{"compound": "BaAu2InSn(110) surface", "space_group": "P4/nmm, No. 129", "system": "t_film = 9.8 Å", "method": "PBEsol", "calculated band gap [eV]": 0.00}